Calculated properties

| crystal | symmetry | case | experimental value | theory | result |
|---|---|---|---|---|---|
| Ga₆SbBi₅ | Pmm2 | +2.4% axial strain in the [100] direction | - | SCAN | density of states within about 0.4 eV of the Fermi level 0.120 states/eV per atom |
| Zr₄Co₂In₅ | P2/m | +1.5% isotropic strain within the (001) plane | - | PBE | density of states within about 0.4 eV of the Fermi level 0.553 states/eV per atom; energy relative to the unstrained cell 4.550 meV/atom; mean in-plane stress, positive in tension 2.257 GPa |
| Ni | - | FM ordering | Ni (fcc, Fm-3m): ordered moment = 0.6 μB (for Ni, 0 K, neutron diffraction) | PBE | density of states within about 0.4 eV of the Fermi level 1.490 states/eV per atom; spin polarisation near the Fermi level -65.33 %; largest spin moment on one atom 0.664 μB |
| Co₄GeSi₃ | P2₁ | +0.5% axial strain in the [001] direction | - | PBEsol | density of states within about 0.4 eV of the Fermi level 0.372 states/eV per atom; energy relative to the unstrained cell 0.229 meV/atom; uniaxial stress, positive in tension 1.467 GPa |